Computed values

Compound & System & Method & Bond length from Nb to ammonia [Å] & Bond length from Nb to oxo [Å] & Shortest bond length from Nb to hydroxide [Å] & Longest bond length from Nb to hydroxide [Å] & Bond length from Nb to water [Å] \\
\hline
aqueous [NbO(NH3)(OH)3(H2O)] & distorted octahedral, singlet & B3LYP-D4/C-PCM with no outer waters & 2.335 & 1.735 & 1.968 & 1.993 & 2.453 \\